Calculated properties

Within vdW-DF-cx, Hf2Sn2Se7S (space group No. 8) (remark: doubtful: it includes the strain energy of another functional's geometry) is found to have an energy of mixing from HfSnS4 and HfSnSe4 in the P3m1 structure of -9.229 meV/atom.